Computed values

Calculations on the orthorhombic BeTi2N (021) surface [Cmcm] with GGA-PBEsol yield a surface energy σ of 2.6 J/m2.

In experiments on Mg0.5Zn0.5O (alloy), the band gap is 4.5 eV (film, metastable solid solution). With GW (G0W0@r2SCAN), we obtain for MgZnO2 [I41/amd] (start: r²SCAN) a calculated VBM–CBM gap of 4.5 eV.

With HSE, we obtain for triclinic CoNi7OSe15 [P1] a calculated VBM–CBM gap of 0.8 eV.

With the study of adsorption in HSE06+D4 (starting from r2SCAN's structures), we obtain for the orthorhombic cadmium orthoborate (101) surface [Pnnm] an E_ads of H2O (HSE06+D4) of -0.86 eV.

Calculations on a neutral Al vacancy in Cr2AlC MAX phase [P63/mmc] (Al-rich) with r²SCAN yield an energy of formation of 2.7 eV.

With r²SCAN, we obtain for tetragonal SnTiRh2 [I4/mmm] a D_calc of 9.96 g/cm3, an energy relative to competing phases of -40 meV per atom, an atomisation energy per atom of 5.49 eV/atom and a density of states at the Fermi level of 0.38 per eV per atom.

With r2SCAN+rVV10, we obtain for the cubic antimony arsenide (100) surface [P2_13] a surface energy σ of 0.4 J/m2.

Calculations on RbLiCa2I6 [P-1] with r2SCAN+rVV10 yield an average surface energy γ_avg of the Wulff particle of 0.17 J/m2, a surface area fraction of the dominant form on the equilibrium crystal shape of 47 %, a flatness of the Wulff polyhedron of 2.21, an equilibrium crystal shape (ECS) elongation of 1.05, a sphericity of the equilibrium crystal shape of 0.81 and a 5 nm particle formation energy of -1.633 eV/atom.